Simulation summary

With r²SCAN+U, we obtain for a neutral O vacancy in NiAl2O4 [Pnma] (O-rich) a formation enthalpy of 6.11 eV.

Calculations on Mg₃₀HgZnSe₃₂ [Pm3̄m] with the study of doping limits (r²SCAN+rVV10, against HSE06's band edges) yield a VBM-referenced Fermi energy at the hole-doping limit of 0.18 eV, an E_C − E_F at the n-type doping limit of 0.43 eV and a doping limit (lesser of n-type and p-type) of 0.18 eV.

With r²SCAN+rVV10, we obtain for the KMgAs (0 0 1) surface [P4/nmm] a VBM depth below vacuum (semi-local functional) of 2.11 eV and an electron affinity at the semilocal level of 0.04 eV.

With RPBE, we obtain for the NbPd₃Te (0 0 1) surface [Amm2] an adsorption energy of atomic hydrogen at the GGA-RPBE level of -0.07 eV.

With r2SCAN, we obtain for CaY₄N₄ [P2/m] a compression modulus of 114 GPa.

With BEEF-vdW, on RPBE's structures, we obtain for the Ta₃W₄C₃ (0 0 1) surface [I4/mmm] (slab: large) an energy of adsorption E_ad of hydrogen at the BEEF-vdW level of -0.26 eV.

With HSE06, we obtain for Zn₈(NH₂)₃(OH)₂F₁₁ [P1] a calculated E_g of 4.96 eV.

Calculations on the (11-3) surface of Y15Ga3TeS11 [P1] with r2SCAN (remark: on the first side of (11−3), with the saddle 0.17 eV below the gas) yield an E_a(NH₃(g) dissociative adsorption, r2SCAN) of 0.00 eV.

With HSE06, we obtain for La₃NdSi₄O₅N₆ [P2₁3] (remark: 4f levels left out) a calculated minimum direct band gap of 4.84 eV.

With r2SCAN, we obtain for KNaTlGaF₆ [P4₂/mmc] a compression modulus of 52 GPa.

Calculations on Al28SnC20 [R-3] with r2SCAN yield a density of 3.16 g/cm3 and a crystal binding energy relative to isolated atoms of 5.37 eV/atom.

Calculations on BaCu₂SnS₄ [P3₁21] with r2SCAN yield a density of 4.58 g/cm3, an E_hull (compound itself excluded from the hull) of -14 meV atom⁻¹ and a crystal binding energy relative to isolated atoms of 4.08 eV/atom. In experiments on BaCu2SnS4 (trigonal, P31), the density is 4.616 g/cm³ (X-ray density from lattice parameters).

With r²SCAN+rVV10, we obtain for the (11-20) surface of LiCaYMg3N4 [P3m1] a surface energy per unit area of 1.92 J/m^2.

With r2SCAN, we obtain for PrSmPt [Pnma] a cell volume per atom of 27.1 Å^3/atom.

Calculations on Ti₄Ta₇WRe₃Al [Fm3̄m] with PBEsol yield a cell volume per atom of 16.2 Å^3/atom.

With r²SCANh, we obtain for PbY₈Ta₃O₂₁ [C2] a calculated E_g of 1.76 eV.